{"compound": "Ba2Cu3P4", "space_group": "Ibam", "system": "geometry optimized at the r²SCAN level, axis convention c < a < b", "method": "PBEsol", "ballistic conductance per area (across the (001) plane) [×10¹⁵ S/m²]": 0.257, "ballistic conductance per area (across the (100) plane) [×10¹⁵ S/m²]": 0.272, "ballistic conductance per area (across the (010) plane) [×10¹⁵ S/m²]": 0.227, "ballistic conductance per area (across the (110) plane) [×10¹⁵ S/m²]": 0.269, "ballistic conductance per area (across the (101) plane) [×10¹⁵ S/m²]": 0.277, "ballistic conductance per area (across the (011) plane) [×10¹⁵ S/m²]": 0.244}